Simulation summary

We ran PET-MAD (a learned potential) on a (20-23) grain boundary in Ru with interstitial S at site 3 and substitutional S at the tight site and found that its grain boundary segregation energy per defect is -0.392 eV and its excess volume ΔV/A is 1.06 Å. We ran PET-MAD (a learned potential) on a Σ19(116) grain boundary in Ir with its tight atom taken out and found that its grain boundary segregation energy per defect is -1.35 eV, its grain-boundary energy γ_GB is 1.63 J/m² and its excess volume ΔV/A is 0.305 Å. When a Σ13(510) boundary in tungsten with hydrogen occupying interstice 2 and sulfur replacing the host atom at the loose site is calculated with PET-MAD (a learned potential), the grain boundary segregation energy per defect is -1.14 eV and the excess volume ΔV/A is 1.25 Å. We ran PET-MAD (a learned potential) on a Σ3(112) grain boundary in Mo with S in hole 1 and C in hole 3, in a 2-fold cell and found that its grain boundary segregation energy per defect is -0.22 eV, its grain-boundary energy γ_GB is 0.295 J/m² and its excess volume ΔV/A is 1.09 Å. We ran r2SCAN on a Σ5(210) grain boundary in Cu with C in hole 1 and C in hole 2, in a 2-fold cell and found that its grain boundary segregation energy per defect is -1.37 eV, its excess volume ΔV/A is 0.881 Å and its GB resistance-area product (RA) is 0.7031 fΩ m². We ran PET-MAD (a learned potential) on a Σ9(221) grain boundary in Cu with S for its tight atom, in a 2-fold cell and found that its grain boundary segregation energy per defect is 0.149 eV and its excess volume ΔV/A is 0.583 Å. We ran PET-MAD (a learned potential) on a Σ3 (111) twin boundary in rhodium with fluorine replacing the host atoms at one spacious site and one crowded site per 3 boundary unit cells and found that its grain boundary segregation energy per defect is -0.546 eV, its grain-boundary energy γ_GB is -0.899 J/m² and its excess volume ΔV/A is 1.33 Å. We ran PET-MAD (a learned potential) on a Σ9(114) grain boundary in W, second form, with F for its roomy atom and found that its grain boundary segregation energy per defect is -2.02 eV and its excess volume ΔV/A is 0.739 Å. When a (10-11) grain boundary in Ru with B in hole 1, in a 4-fold cell is calculated with PET-MAD (a learned potential), the grain boundary segregation energy per defect is -0.483 eV and the excess volume ΔV/A is 0.162 Å. We ran PET-MAD (a learned potential) on the Ru (10-11) GB with interstitial O (site 1, 2× supercell) and found that its grain boundary segregation energy per defect is -0.893 eV and its excess volume ΔV/A is 0.304 Å. When the C-segregated Σ13(510) molybdenum grain boundary (interstitial position 1) is calculated with r2SCAN, the grain boundary segregation energy per defect is -2.39 eV, the grain-boundary energy γ_GB is 0.442 J/m², the excess volume ΔV/A is 0.334 Å and the GB resistance-area product (RA) is 0.8557 fΩ m². When the Ir Σ5(210) grain boundary with Si at interstitial site 1 is calculated with PET-MAD (a learned potential), the grain boundary segregation energy per defect is -1.10 eV, the grain-boundary energy γ_GB is 0.334 J/m² and the excess volume ΔV/A is 0.873 Å.